trigonal GaAl [P-3m1, trigonal], biaxially strained by +1.2% in the (0001) plane; PET-MAD-S 1.6 (machine-learned potential); volume: 16.8 Å³ per atom